Computed values

In₇IrTaO₈ (F4̄3m, no. 216) by r2SCAN => mean Bader charge (In) 1.26 e, mean Bader charge (Ir) -1.33 e, mean Bader charge (Ta) 2.80 e, mean Bader charge (O) -1.28 e
Au₄Al (I4/m, no. 87) by r2SCAN => mean Bader charge (Au) -0.52 e, mean Bader charge (Al) 2.09 e
Heusler Ni₂HfAl (Fm3̄m, no. 225) by r2SCAN => mean Bader charge (Ni) -1.41 e, mean Bader charge (Hf) 1.54 e, mean Bader charge (Al) 1.28 e
EuCo2Ga3 (Cmcm) by r2SCAN => mean Bader charge (Eu) 1.26 e, mean Bader charge (Co) -0.32 e, mean Bader charge (Ga) -0.21 e